Sr2Au in I4/mcm, N_i[0] center, 24-site supercell by DFT-r2SCAN -> largest displacement magnitude among host-lattice atoms 0.300 Å
CrIr2Rh in I-4m2, neutral Ir vacancy (site 1 of 2), 32-atom cell, from the pure elements by SCAN+rVV10 (remark: doubtful: it includes the strain energy of another functional's geometry) -> E_form 2.8 eV
beta1-Cu3Al in Fm-3m, Hf substituting for Al, 1 in 8 by MS-PBEl -> DOS within ~0.4 eV of EF 0.317 states/eV per atom
MgAg5 in Amm2 by TM -> DOS within ~0.4 eV of EF 0.280 states/eV per atom
CuPbAsO4 in P-1, neutral O interstitial, 28-atom cell by vdW-DF-cx -> net spin magnetization integrated over the cell 2 Bohr magnetons, maximum spin magnetic moment on a single atom 0.497 Bohr magnetons
Bi2OS2 in Cmc21, Sn substituting for Bi (3-fold site), 1 in 12 by DFT-HSE06 (remark: doubtful: it includes the strain energy of another functional's geometry) -> substitution energy E_sub 0.5 eV
HgZn2Te3 in Cc by DFT-PBEsol -> hole eff. mass (directional harmonic avg.) 0.103 m0, Hill shear modulus 20.28 GPa, E_Hill 53.24 GPa, Poisson's ratio (Voigt–Reuss–Hill average) 0.313, longitudinal wave velocity of the polycrystalline aggregate 3.353 km/s
TiRh4Zn2Ge in P4/mmm, Si substituting for Ge, 1 in 4 by DFT-r2SCAN -> a-axis length 4.205 Å, c-axis lattice parameter 6.116 Å, avg. dopant–NN distance (8 neighbors) 2.546 Å, change in cell volume per atom -0.571 %
Mn2TiSe4 in Cm, (010) surface, 5.2 Å film by DFT-HSE06 -> VBM depth below vacuum 5.9 eV
(11-20) Mg2Zn3SSe4 surface in R3m, 6.0 Å thick film by DFT-PBEsol -> VBM depth below vacuum 5.8 eV
NbW2MoCo8 in P3m1, neutral W vacancy (next to 12 Co, 1 Mo and 3 W), 36-atom cell by DFT-PBEsol -> DOS within ~0.4 eV of EF 1.474 states/eV per atom, spin polarization P close to the Fermi level -1.26 %, net spin magnetization integrated over the cell 1.52 Bohr magnetons, maximum spin magnetic moment on a single atom 0.139 Bohr magnetons
Mg2CdZn2O5 in C2, Vac_Mg[0] center, 30-site supercell by revPBE0 -> calculated largest gap near EF 1.819 eV, calculated electronic gap between occupied and empty levels 0.819 eV, net spin magnetization integrated over the cell 2 Bohr magnetons, maximum spin magnetic moment on a single atom 0.664 Bohr magnetons
Si4Sn3Ge in P-43m by PET-OMat-S (machine-learned potential) -> Hill shear modulus 37.55 GPa, E_Hill 92.15 GPa, elastic modulus C11 92.49 GPa, elastic modulus C12 38.11 GPa, elastic modulus C44 46.63 GPa, Poisson's ratio (Voigt–Reuss–Hill average) 0.227
(100) CsBr2 surface in I4/mmm, 12.2 Å thick film by DFT-HSE06 -> calculated smallest valence-to-conduction band gap at the same k-point 2.584 eV
(100) Pt5NiGeSi2 surface in I-4m2, 7.8 Å thick film by vdW-DF2 (remark: doubtful: it includes the strain energy of another functional's geometry) -> surface energy σ 0.9 J/m^2
(100) BaAgGa3 surface in I4mm, 6.7 Å thick film by DFT-PBEsol -> calculated bandgap energy 0.0 eV
Ag3Al, film with its surfaces parallel to the (11-20) planes, ~9 Å thick, outermost Ag replaced by Zn by DFT-PBEsol -> average nearest-neighbor distance ⟨dNN⟩ 2.651 Å, out-of-plane distance between the outermost atoms 7.070 Å, nearest-neighbor distance between a substituted site and the rest of the film 2.625 Å
(100) Zr6MoRh surface in I4/mmm, 4.6 Å thick film by DFT-r2SCAN -> DOS within ~0.2 eV of EF 1.092 states/eV per atom
TiCu3Al2 in P63/mmc by PET-OMAD-S (machine-learned potential) -> frequency of the lowest Γ-point optical mode (negative values denote imaginary frequencies) 62.92 cm-1
La3NPBi in P21/m by DFT-r2SCAN -> volume 31 Å3/atom
V2CrS6 in C2/m, nanosheet, thickness of 2 layers by r2SCAN+D3(BJ) (remark: doubtful: the cells may differ in a second way, such as a distortion that only some of them made, so their differences needn't come from the stated change) -> electron work function 6.0 eV
Zr3MoVRuSi3 in Pm by PET-OMat-S (machine-learned potential) -> vt (polycrystal) 3.478 km/s, Debye temperature from elastic wave velocities 454.1 K
Y4HfZrAs5P in Cm by DFT-r2SCAN -> mass density 6.334 g/cc, average nearest-neighbor distance ⟨dNN⟩ 2.784 Å, a-axis length 20.84 Å, b 3.983 Å, c-axis lattice parameter 6.900 Å, interaxial angle β in the conventional cell 109.3 °
SrAg2RhF8 in P2/m, neutral Ag vacancy, 36-atom cell by DFT-r2SCAN (remark: doubtful) -> DOS within ~0.4 eV of EF 0.389 states/eV per atom, spin polarization P close to the Fermi level -54.04 %, net spin magnetization integrated over the cell 2 Bohr magnetons
Sr4Mg5La in P4/mmm by PET-OMat-S (machine-learned potential) -> elastic modulus C44 20.27 GPa, Poisson's ratio (Voigt–Reuss–Hill average) 0.233, longitudinal wave velocity of the polycrystalline aggregate 3.677 km/s, vt (polycrystal) 2.170 km/s, Debye temperature from elastic wave velocities 218.2 K
Bi2Sb2Ga2Te9 in C2/m, nanosheet, 1-layer by rVV10 -> formation energy from the elements -0.1 eV/atom
Fe4CoPd2Cu in P4/mmm by EAM (force field) -> volume 13 Å3/atom
(110) Rh2ZnB surface in Cmcm, 5.6 Å thick film by DFT-r2SCAN -> DOS within ~0.2 eV of EF 0.465 states/eV per atom
HfTi2Ni2Si3 in Pm, Mn_Ni center (5-fold site), 1-in-8 replacement by DFT-HSE06 -> DOS within ~0.4 eV of EF 0.493 states/eV per atom
Mg3GeSi4N8 in C2, neutral Si vacancy (site 1 of 3), 32-atom cell by r2SCAN+rVV10 -> calculated electronic gap between occupied and empty levels 0.373 eV
TeO2 in Fdd2, (010) surface, 10.6 Å film by DFT-HSE06 -> surface energy σ 0.4 J/m^2
K3CaHP2O8 in C2/m, neutral O vacancy (3-fold site), 30-atom cell, from the pure elements by DFT (LDA) (remark: doubtful: it includes the strain energy of another functional's geometry) -> E_form 5.4 eV